First-principles data

[r²SCAN+rVV10] monoclinic Br3ITh (space group C2/m): first-neighbor distance r(Th–Br) = 2.72 Å, first-neighbor distance r(Th–I) = 3.14 Å
[DFT (r2SCAN)] LiPrGe2 (space group Pnma), (100) surface, ending in Li over Pr: outward shift δz of outer Li atoms with respect to mid-slab = 0.01 Å
[hybrid DFT (HSE06)] SmFe3(BO3)4 (space group R32), (10-11) surface, ending in O over O and Fe, from the bulk band edges (remark: 4f levels left out): ionization potential (IP) = 8.3 eV
[DFT (r2SCAN)] Mg3ZnS4 (space group P-43m), neutral Zn vacancy, Zn-rich: unrelaxed E_form = 5.41 eV, net moment change = 2 μ_B